At the r2SCAN+rVV10 level, a top Hf atom (originally bonded to 6 F) carrying 1 I (the surface has 1 F fewer) on amorphous HfF4 (a-HfF4) (periodic surface cell, 1.39 nm² in area) (remark: one site of one small amorphous model) shows a Bader charge of the Hf atom of 2.72 e, an outward displacement of the Hf atom of 0.00 Å, a length of the Hf atom's shortest bond to the surface of 2.06 Å and a number of the Hf atom's remaining bonds to the surface of 4.
At the r2SCAN+rVV10 level, a top Hf atom (originally bonded to 4 O and 3 Cl) carrying 3 C2H5 (the surface has 3 Cl fewer) on chlorinated (-111) facet of m-HfO2 carrying 9.2 Cl per square nanometre (periodic surface cell, 1.31 nm² in area) (remark: includes the strain of a crowded layer) shows a Bader charge of the Hf atom of 2.28 e, a total Bader charge of the ligands of -1.54 e, an outward displacement of the Hf atom of 3.10 Å, a length of the Hf atom's shortest bond to the surface of 2.54 Å and a number of the Hf atom's remaining bonds to the surface of 4.
According to r2SCAN+rVV10, a top Hf atom (originally bonded to already come out onto the surface, 6.3 Å from its site, and has 6 F) carrying 2 NH3 on F-terminated m-HfO2(-111) (18.3 F nm⁻²) (restructured surface, 1.31 nm² supercell) (remark: the surface has many rebuilt forms, and lower ones may exist; the surface is metastable, as it has a lower form) has a Bader charge of the Hf atom of 2.81 e, a total Bader charge of the ligands of 0.27 e, an outward displacement of the Hf atom of -0.29 Å, a length of the Hf atom's shortest bond to the surface of 2.15 Å and a number of the Hf atom's remaining bonds to the surface of 3.
According to r2SCAN+rVV10, a top Hf atom (originally bonded to 6 F) carrying 2 py (py = pyridine) on HfF4 (100) (periodic surface cell, 1.52 nm² in area) (remark: a state may be metastable) has a Bader charge of the Hf atom of 2.88 e, a total Bader charge of the ligands of 0.29 e, an outward displacement of the Hf atom of 0.17 Å, a length of the Hf atom's shortest bond to the surface of 2.07 Å and a number of the Hf atom's remaining bonds to the surface of 5.